Computed values

gaseous Nb(O)H2, name: dihydridooxoniobium by ωB97X-D3(BJ) → Hirshfeld charge on Nb 0.73 e, Hirshfeld charge on O -0.38 e, Hirshfeld partial charge on each hydrogen atom -0.18 e, unpaired spin population on niobium from Hirshfeld analysis 1.00, unpaired spin population on oxygen from Hirshfeld analysis -0.02, Hirshfeld spin on each H 0.01
gaseous Nb(NtBu)(OH)2⁺, singlet, cation of: (tert-butylimido)dihydroxoniobium by ωB97X-D3(BJ) → Hirshfeld charge on Nb 1.20 e, net Hirshfeld charge on the t-butylimido ligand 0.00 e, Hirshfeld charge on each OH ligand -0.10 e
gaseous NbMe⁺, quartet, cation of: methylniobium by ωB97X-D3(BJ) → Hirshfeld charge on Nb 1.00 e, q$_{Hirshfeld}$(CH₃) 0.00 e, unpaired spin population on niobium from Hirshfeld analysis 2.93, integrated Hirshfeld spin density on the methyl group 0.07
gaseous Nb(vinyl)Cl4⁺, doublet, rearranged, cation of: tetrachloro(vinyl)niobium by ωB97X-D3(BJ) → Hirshfeld charge on Nb 0.73 e, min. signed Hirshfeld charge on one Cl atom -0.07 e, highest q$_{Hirshfeld}$ among the Cl atoms 0.20 e, unpaired spin population on niobium from Hirshfeld analysis 0.58, minimum Hirshfeld spin population on any Cl atom 0.04, maximum Hirshfeld spin population on a single Cl atom 0.10
gaseous NbOBr3⁻, doublet, anion of: tribromooxoniobium by ωB97X-D3(BJ) → Hirshfeld charge on Nb 0.52 e, Hirshfeld charge on O -0.45 e, min. signed Hirshfeld charge on one Br atom -0.37 e, highest q$_{Hirshfeld}$ among the Br atoms -0.34 e, unpaired spin population on niobium from Hirshfeld analysis 0.83, unpaired spin population on oxygen from Hirshfeld analysis -0.02
gaseous NbBr2⁻, quintet, anion of: niobium dibromide by ωB97X-D3(BJ) (remark: a ground state's spin is unsure) → Hirshfeld charge on Nb -0.07 e, Hirshfeld partial charge on each bromine atom -0.47 e, unpaired spin population on niobium from Hirshfeld analysis 3.77, Hirshfeld spin on each Br 0.11
gaseous Nb(NtBu)F3⁻, doublet, anion of: (tert-butylimido)trifluoroniobium by ωB97X-D3(BJ) → Hirshfeld charge on Nb 0.66 e, net Hirshfeld charge on the t-butylimido ligand -0.53 e, min. signed Hirshfeld charge on one F atom -0.40 e, highest q$_{Hirshfeld}$ among the F atoms -0.37 e, unpaired spin population on niobium from Hirshfeld analysis 0.86, Hirshfeld spin population of the tert-butylimido group 0.04
gaseous NbF5(AsH3), name: (arsine)pentafluoroniobium by ωB97X-D3(BJ) → Hirshfeld charge on Nb 1.00 e, min. signed Hirshfeld charge on one F atom -0.26 e, highest q$_{Hirshfeld}$ among the F atoms -0.22 e, Hirshfeld charge on the arsine ligand 0.26 e
gaseous NbCl4⁺, singlet, cation of: niobium tetrachloride by ωB97X-D3(BJ) → Hirshfeld charge on Nb 0.87 e, Hirshfeld partial charge on each chlorine atom 0.03 e
gaseous NbH2⁺, quintet, rearranged, cation of: niobium dihydride by ωB97X-D3(BJ) → Hirshfeld charge on Nb 0.86 e, Hirshfeld partial charge on each hydrogen atom 0.07 e, unpaired spin population on niobium from Hirshfeld analysis 3.85, Hirshfeld spin on each H 0.08
gaseous Nb(NtBu)Br, name: bromo(tert-butylimido)niobium by ωB97X-D3(BJ) → Hirshfeld charge on Nb 0.51 e, net Hirshfeld charge on the t-butylimido ligand -0.24 e, Hirshfeld charge on Br -0.27 e, unpaired spin population on niobium from Hirshfeld analysis 1.98, Hirshfeld spin population of the tert-butylimido group -0.04, unpaired spin population on bromine from Hirshfeld analysis 0.06
gaseous Nb(SH)3⁻, doublet, rearranged, anion of: tris(sulfanyl)niobium by ωB97X-D3(BJ) → Hirshfeld charge on Nb 0.35 e, unpaired spin population on niobium from Hirshfeld analysis 0.87
gaseous Nb(NEt2)2⁻, triplet, anion of: bis(diethylamido)niobium by ωB97X-D3(BJ) → Hirshfeld charge on Nb -0.06 e, Hirshfeld charge on each diethylamido ligand -0.47 e, unpaired spin population on niobium from Hirshfeld analysis 1.91, Hirshfeld spin population on each diethylamido ligand 0.04
gaseous Nb(NEt2)2, name: bis(diethylamido)niobium by ωB97X-D3(BJ) → Hirshfeld charge on Nb 0.31 e, Hirshfeld charge on each diethylamido ligand -0.16 e, unpaired spin population on niobium from Hirshfeld analysis 2.72, Hirshfeld spin population on each diethylamido ligand 0.14
gaseous Nb(NMe2)5, name: pentakis(dimethylamido)niobium by ωB97X-D3(BJ) → Hirshfeld charge on Nb 0.85 e, lowest Hirshfeld group charge among the N(CH3)2 ligands -0.18 e, most positive Hirshfeld partial charge on a single N(CH3)2 ligand -0.14 e
gaseous Nb(NMe2)2⁻, triplet, anion of: bis(dimethylamido)niobium by ωB97X-D3(BJ) → Hirshfeld charge on Nb -0.14 e, charge per NMe2 ligand (Hirshfeld) -0.43 e, unpaired spin population on niobium from Hirshfeld analysis 1.96, Hirshfeld (stockholder) spin population of each dimethylamido moiety 0.02
gaseous NbO2Cl, name: chlorodioxoniobium by ωB97X-D3(BJ) → Hirshfeld charge on Nb 1.05 e, Hirshfeld partial charge on each oxygen atom -0.40 e, Hirshfeld charge on Cl -0.25 e
gaseous Nb(SH)5⁻, doublet, anion of: pentakis(sulfanyl)niobium by ωB97X-D3(BJ) → Hirshfeld charge on Nb 0.44 e, least positive Hirshfeld charge on one sulfanyl ligand -0.31 e, most positive Hirshfeld charge on one sulfanyl ligand -0.25 e, unpaired spin population on niobium from Hirshfeld analysis 0.82, lowest Hirshfeld spin population on one sulfanyl ligand 0.00, highest Hirshfeld spin population on one sulfanyl ligand 0.05
gaseous NbF5(PH3)⁺, doublet, in loosely held pieces, cation of: pentafluoro(phosphine)niobium by ωB97X-D3(BJ) (remark: DFT may falsely share the charge between the ion's pieces) → Hirshfeld charge on Nb 1.22 e, min. signed Hirshfeld charge on one F atom -0.23 e, highest q$_{Hirshfeld}$ among the F atoms -0.18 e, unpaired spin population on niobium from Hirshfeld analysis 0.01, minimum Hirshfeld spin population on any F atom 0.00, maximum Hirshfeld spin population on a single F atom 0.10
gaseous Nb(NtBu)⁻, triplet, anion of: (tert-butylimido)niobium by ωB97X-D3(BJ) → Hirshfeld charge on Nb -0.45 e, net Hirshfeld charge on the t-butylimido ligand -0.55 e, unpaired spin population on niobium from Hirshfeld analysis 2.03, Hirshfeld spin population of the tert-butylimido group -0.03
gaseous NbOF⁺, doublet, cation of: fluorooxoniobium by ωB97X-D3(BJ) → Hirshfeld charge on Nb 1.46 e, Hirshfeld charge on O -0.25 e, Hirshfeld charge on F -0.21 e, unpaired spin population on niobium from Hirshfeld analysis 0.96, unpaired spin population on oxygen from Hirshfeld analysis -0.03, unpaired spin population on fluorine from Hirshfeld analysis 0.06
gaseous NbBr4⁺, singlet, cation of: niobium tetrabromide by ωB97X-D3(BJ) → Hirshfeld charge on Nb 0.69 e, Hirshfeld partial charge on each bromine atom 0.08 e
gaseous Nb(OMe)2⁻, triplet, anion of: dimethoxoniobium by ωB97X-D3(BJ) → Hirshfeld charge on Nb -0.23 e, Hirshfeld charge summed over the atoms of a single methoxo ligand -0.39 e, unpaired spin population on niobium from Hirshfeld analysis 2.02, spin population on each methoxido ligand from Hirshfeld analysis -0.01
gaseous NbBr3⁻, quartet, anion of: niobium tribromide by ωB97X-D3(BJ) → Hirshfeld charge on Nb 0.17 e, Hirshfeld partial charge on each bromine atom -0.39 e, unpaired spin population on niobium from Hirshfeld analysis 2.71, Hirshfeld spin on each Br 0.10
gaseous Nb(SH)2⁺, triplet, cation of: bis(sulfanyl)niobium by ωB97X-D3(BJ) → Hirshfeld charge on Nb 0.87 e, net Hirshfeld charge of each SH group 0.06 e, unpaired spin population on niobium from Hirshfeld analysis 1.94, Hirshfeld spin population on each sulfanyl ligand 0.03
gaseous NbO(OH), name: hydroxooxoniobium by ωB97X-D3(BJ) → Hirshfeld charge on Nb 0.66 e, Hirshfeld charge on the terminal O atom bonded to the central Nb -0.43 e, Hirshfeld charge of the hydroxo ligand -0.22 e, unpaired spin population on niobium from Hirshfeld analysis 1.95, Hirshfeld atomic spin population of the lone oxygen atom on the central niobium 0.00, Hirshfeld fragment spin population ρ$_{spin}$ of the hydroxo ligand 0.05
gaseous Nb(NH2)5, name: pentaamidoniobium by ωB97X-D3(BJ) → Hirshfeld charge on Nb 0.89 e, min. Hirshfeld charge, single NH2 ligand -0.19 e, maximum Hirshfeld charge among the amido ligands -0.13 e
gaseous NbOBr⁺, doublet, cation of: bromooxoniobium by ωB97X-D3(BJ) → Hirshfeld charge on Nb 1.22 e, Hirshfeld charge on O -0.24 e, Hirshfeld charge on Br 0.03 e, unpaired spin population on niobium from Hirshfeld analysis 1.00, unpaired spin population on oxygen from Hirshfeld analysis -0.03, unpaired spin population on bromine from Hirshfeld analysis 0.03
gaseous NbS2⁺, singlet, cation of: niobium disulfide by ωB97X-D3(BJ) → Hirshfeld charge on Nb 1.10 e, Hirshfeld partial charge on each sulfur atom -0.05 e
gaseous Nb(NtBu)(NEt2)⁻, doublet, anion of: (tert-butylimido)(diethylamido)niobium by ωB97X-D3(BJ) (remark: a ground state's spin is unsure) → Hirshfeld charge on Nb 0.00 e, net Hirshfeld charge on the t-butylimido ligand -0.58 e, Hirshfeld charge of the diethylamido group -0.42 e, unpaired spin population on niobium from Hirshfeld analysis 0.99, Hirshfeld spin population of the tert-butylimido group -0.02, integrated Hirshfeld spin density on the diethylamido ligand 0.03
gaseous Nb(O)Me2⁻, triplet, anion of: dimethyloxoniobium by ωB97X-D3(BJ) (remark: a ground state's spin is unsure) → Hirshfeld charge on Nb 0.40 e, Hirshfeld charge on O -0.56 e, net Hirshfeld charge of each methyl (CH3) ligand -0.42 e, unpaired spin population on niobium from Hirshfeld analysis 1.84, unpaired spin population on oxygen from Hirshfeld analysis -0.01, Hirshfeld spin population on each methyl ligand 0.08
gaseous Nb(OH)2⁺, triplet, cation of: dihydroxoniobium by ωB97X-D3(BJ) → Hirshfeld charge on Nb 1.20 e, Hirshfeld charge on each OH ligand -0.10 e, unpaired spin population on niobium from Hirshfeld analysis 2.01, ρ$_{spin}$ per OH ligand (Hirshfeld) -0.01